First-principles data

According to r²SCAN, Si3Ge (P-4m2) with As on 0.694% of the Si sites (2.5×10²⁰ cm⁻³) (ordered alloy, periodic array of neutral dopants, site beside 2 Si and 2 Ge, at the undoped r2SCAN lattice, site symmetry mm2, no spin-orbit coupling) (remark: not checked against measurements; another form is close in energy, and other methods may prefer it) has a number of free electrons per dopant of 1.
At the r²SCAN-D4//ωB97X-D3(BJ) level, the gas-phase dissociative electron attachment e⁻ + RhCp(NH3) → Rh(NH3)⁻ + Cp (remark: not checked against measurements) shows a thermochemical threshold energy at 0 K of 3.10 eV.
At the PBEsol on r²SCAN geometries level, one additional Mo atom in an H-free amorphous SiOC network with 9% C (q = +1, mean over supercells) (remark: not checked against measurements; the glass is a bond-switching model; a lower path may be missing) shows a barrier to migrate 10 Å from its lowest site of 2.06 eV.
At the PBE0-D3(BJ)//ωB97X-D3(BJ) level, the gas-phase dissociative ionization e⁻ + TaCl5(NCMe) → TaCl4(NCMe)⁺ + Cl + 2 e⁻ (NCMe: acetonitrile) (remark: not checked against measurements) shows a thermochemical threshold energy at 0 K of 9.99 eV.
According to transition-state theory on rev-vdW-DF2//r²SCAN+rVV10, the reaction O-H* + Ta(NMe2)5 → O-Ta(NMe2)4* + HNMe2 (first ligand exchange) on hydroxylated (0001) surface of α-Al$_2$O$_3$ with a bridging OH density of 15.3 nm⁻² (surface supercell of 1.37 nm²) (remark: r2SCAN+rVV10 missed its lab check on barriers) has a log10 of the rate constant of crossing the barrier in s⁻¹ (from the adsorbed state, 100 °C) of -3.1, a log10 of the rate constant of crossing the barrier in s⁻¹ (from the adsorbed state, 200 °C) of 0.3, a log10 of the rate constant of crossing the barrier in s⁻¹ (from the adsorbed state, 300 °C) of 2.6 and a log10 of the rate constant of crossing the barrier in s⁻¹ (from the adsorbed state, 400 °C) of 4.2.
According to GGA-PBEsol, an adsorbed antimony cluster of 3 atoms on clean AlN(10-10) (no reaction with the surface) (remark: the same calculation in r2SCAN+rVV10 missed its lab check) has an energy of the heaped or upright form less the flat-lying form of 1.43 eV.
According to r²SCAN + transition-state theory with r²SCAN vibrations, an Al interstitial in Al$_6$Re [Cmcm] (remark: this method missed its lab check on diffusion in compounds) has a log10 of the defect's own diffusion coefficient in cm²/s at 300 °C (along c) of -6.2.
According to RPBE on rescaled r²SCAN geometries, N bound to the Si vacancy in dipalladium silicide (Pd$_2$Si) [P-62m] (lowest-energy Si site) (remark: not checked against measurements; the whole cell distorts, so it may depend much on the cell's size) has a log10 of the vacancies per host atom needed to trap half of the N (100 °C) of -6.5, a log10 of the vacancies per host atom needed to trap half of the N (400 °C) of -3.8 and a log10 of the vacancies per host atom needed to trap half of the N (800 °C) of -2.6.
According to r²SCAN + Boltzmann transport with a constant mean free path, ScFeB4 [Pbam] (r2SCAN structure, axes c < a < b) (remark: not checked against measurements) has a transverse orbital magnetoresistance Δρ/ρ (averaged over three axes, with field times mean free path at 100 T nm) of 1.1 %, a transverse orbital magnetoresistance Δρ/ρ (averaged over three axes, with field times mean free path at 1000 T nm) of 32 %, a longitudinal orbital magnetoresistance Δρ/ρ (averaged over three axes, with field times mean free path at 100 T nm) of 0.35 % and a longitudinal orbital magnetoresistance Δρ/ρ (averaged over three axes, with field times mean free path at 1000 T nm) of 7.0 %.
According to PBE0-D3(BJ)//ωB97X-D3(BJ), the gas-phase dissociation InCl3(PMe3) → InCl3 + PMe3 (remark: not checked against measurements) has a bond dissociation energy at 0 K of 1.59 eV.
According to DLPNO-CCSD(T)/CBS//B3LYP-D4 plus ωB97M-V/SMD solvation, the aqueous cleavage of the Si-C bond of Si(OH)3-CH2SiH3 (a cluster model of SiC or SiCO) by OH⁻ (1 further explicit water, etchant at 1 mol/L, associative path) (remark: this method missed its lab check; with so few waters the separated reactants lie too high, so the etchant seems too reactive) has a Gibbs energy of the reactant complex relative to the separated reactants (25 °C) of -24.1 kJ/mol, a Gibbs energy of the first transition state relative to the separated reactants (Si-O forms and H transfer, 25 °C) of 30.9 kJ/mol, a Gibbs energy of the intermediate relative to the separated reactants (adduct, 25 °C) of 0.9 kJ/mol, a Gibbs energy of the second transition state relative to the separated reactants (Si-C breaks and H transfer, 25 °C) of 65.0 kJ/mol and a Gibbs energy of the product complex relative to the separated reactants (25 °C) of -104.6 kJ/mol.
At the r²SCAN level, the (31-43) twin boundary in A3 Ti (remark: not checked against measurements; r2SCAN puts another bulk phase lower; may depend on the cell's size; the boundary is a wide layer) shows a work of separation of 3.48 J/m².
At the scalar-relativistic MP2 level, an isolated pair of neutral Cr and Mn atoms (lowest electronic state found, relative to the separate atoms) (remark: not checked against measurements) shows an interaction energy (2.2 Å apart) of 0.363 eV.
At the rev-vdW-DF2 level, atomic H adsorbed on Si-terminated CoSi2(111) precovered with 5.4 SiCl per nm² (1.12 nm² cell) shows a shortest bond from adsorbate H to surface Co of 1.61 Å and a shortest bond from adsorbate H to surface Si of 1.72 Å.
According to optB88-vdW//rev-vdW-DF2, Ru(10-15) carrying a 1,3-cyclohexadiene adlayer (1.35 nm² cell, chd: 1,3-cyclohexadiene) (remark: not checked against measurements; a forced packing, past saturation) has a mean adsorption energy per adsorbate (negative if bound) (3.7 per nm²) of -1.67 eV.
At the r²SCAN level, a Ge atom occupying a Ga lattice site complexed with a vacancy on the Ga sublattice in gallium mononitride (GaN) (charge -2, atom: N with 3 Ga at 1.84 to 1.85 Å, 2.1 Å from the defect) shows a Bader charge of N (ground state) of -1.58 e and a change in the Bader charge of N (from the perfect crystal) of 0.03 e.
According to r²SCAN+rVV10//rev-vdW-DF2, the reaction Ir(MeCp)(cod)* → Ir(cyclo[C(CH2)CHCHCHCH])(cod)* + H* on Ir(111) precovered with 1.2 (MeCp) per nm² (1.61 nm² cell, cod: 1,5-cyclooctadiene) (remark: the same calculation in rev-vdW-DF2 missed its lab check on clean surfaces' barriers; it binds differently on the clean surface) has an energy of the transition state less that on the clean surface, both relative to the gas of 0.44 eV.
At the r²SCAN+rVV10 level, AlMe3 adsorbed on bare wurtzite ZnO(10-10) (adsorbed as the whole molecule, 0.75 per square nanometre) (remark: at best metastable, as a reacted form is lower in r2SCAN+rVV10) shows a deformation energy of the surface of 0.68 eV, a deformation energy of the adsorbate of 1.40 eV, an interaction energy of the deformed adsorbate and surface of -4.57 eV and a nonlocal dispersion term of the adsorption energy of -0.38 eV.
At the r²SCAN+rVV10 level, TiI₄ adsorbate on a hydroxylated monoclinic ZrO₂(-111) surface with a bridging OH coverage of 4.5 per nm² (not dissociated, surface concentration 0.75E14 cm-2) (remark: a bond of the surface opens) shows a shortest bond from adsorbate I to surface Zr of 3.23 Å, a shortest bond from adsorbate Ti to surface O of 1.91 Å, a shortest hydrogen bond (O-H···I, from the surface's H to the acceptor) of 2.37 Å and a largest change in I-Ti bond length on adsorption of 0.325 Å.
According to ωB97M-V/SMD//B3LYP-D4, the formation of CH$_3$COOH and SiH$_2$(CH$_3$)(OSiH$_2$OH) from CH$_3$C(O)OOH and SiH$_2$(CH$_3$)(SiH$_2$OH) in aqueous solution (purely implicit solvation in pure water, undissociated molecules at 1 M) (remark: checked against only a few measurements) has a Gibbs energy of reaction at 25 °C of -553.6 kJ/mol and an electronic energy of reaction of -561.1 kJ/mol.
According to ωB97M-V/SMD//B3LYP-D4 with 12 explicit outer waters, aqueous [BiCl2(OH)(H2O)2] (square pyramidal, singlet) has a total intrinsic atomic orbital charge on the outer waters of 0.12 e.
At the HSE level, Pt$_2$NiGe [Fmmm] (r2SCAN-relaxed structure, a < b < c) shows a product ρλ of resistivity and mean free path (constant mean free path, along a) of 58.3 ×10⁻¹⁶ Ω m², a product ρλ of resistivity and mean free path (constant mean free path, along b) of 44.6 ×10⁻¹⁶ Ω m², a product ρλ of resistivity and mean free path (constant mean free path, along c) of 47.1 ×10⁻¹⁶ Ω m² and a product ρλ of resistivity and mean free path (constant mean free path, from the conductivity's mean over directions) of 49.3 ×10⁻¹⁶ Ω m².
According to transition-state theory on PBE0-D3(BJ) on r²SCAN+rVV10 geometries, one H2O molecule in organosilicate glass (SiCOH) with 25% of its bridges as Si-CH$_2$-Si (Si$_{32}$C$_{16}$O$_{48}$H$_{32}$ model) (remark: not checked against measurements; the glass is a bond-switching model; uncertain by an order of magnitude or more; a real film may be far more permeable) has a log10 of the permeability in mol/(m s Pa) (dilute gas, 200 °C, median over 5 cells) of -16.4 and a log10 of the permeability in mol/(m s Pa) (dilute gas, 400 °C, median over 5 cells) of -15.9.
At the HSE06-D3(BJ)//r²SCAN+rVV10 level, the reaction O-Zr(C5H5)(NMe2)2* + H → O-Zr(C5H5)(NMe2)(NMeCH2)* + H2 (hydrogen abstraction by a radical; following O-H* + ZrCp(NMe2)3 → O-Zr(C5H5)(NMe2)2* + HNMe2; the grafted Zr is bonded to one O of the surface) on hydroxylated α-cristobalite SiO$_2$(101) (single silanols, 4.9 OH/nm²) (simulation cell of area 1.63 nm²) shows a calculated gap of the thin slab with its surface states (before the step) of 4.97 eV, a highest occupied level of the slab (before the step, relative to vacuum) of -5.95 eV, a lowest unoccupied level of the slab (before the step, relative to vacuum) of -0.98 eV, a calculated gap of the thin slab with its surface states (at the transition state) of 2.92 eV, a calculated gap of the thin slab with its surface states (after the step, with any gaseous product gone) of 2.16 eV and a highest occupied level of the slab (after the step, with any gaseous product gone, relative to vacuum) of -3.89 eV.